DFT results

We ran PBE on a neutral Ti-site vacancy (VTi) in thiospinel LiTi₂S₄ (28-site supercell, all Δμ = 0 relative to the elemental phases) (remark: doubtful: it includes the strain energy of another functional's geometry) and found that its formation energy E_f is 4.21 eV.